First-principles data

According to r2SCAN meta-GGA, the S-H pair (S_N–H_i) in alpha-GaN (net charge 0 e) (remark: such values missed their lab check, which had only other elements) has an initial-state chemical shift of the gallium 2p binding energy for one atom 0.4 Å from the centre of the defect, referenced to the perfect lattice of -0.21 eV, a mean Ga 2p BE shift vs. defect-free bulk in the initial-state approximation (2 atoms 3.1 Å from the defect centre, lower-valued of 2 groups at this distance) of -0.26 eV, a Ga 2p BE shift vs. defect-free bulk in the initial-state approximation (single atom 3.1 Å from the defect centre, higher-valued of 2 environments at this distance) of -0.02 eV, a Ga 2p core-electron binding energy shift ΔCEBE referenced to defect-free bulk (initial-state model, mean of 3 atoms at a distance of 3.5 Å from the defect centre) of 0.49 eV and an initial-state chemical shift of the gallium 2p binding energy for one atom 4.4 Å from the centre of the defect, referenced to the perfect lattice of -0.03 eV. At the r2SCAN meta-GGA level, the N-vacancy pair (N_O–V_O) in β-Ga2O3 in #12 (charge +1, on the Ga site with 4 O at 1.84 to 1.87 Å, the O site with 4 Ga at 1.87 to 2.08 Å and the O site with 4 Ga at 1.87 to 2.08 Å) (remark: such values missed their lab check, which had only other elements) shows an initial-state chemical shift of the gallium 2p binding energy for one atom 4.9 Å from the centre of the defect, referenced to the perfect lattice of 0.71 eV.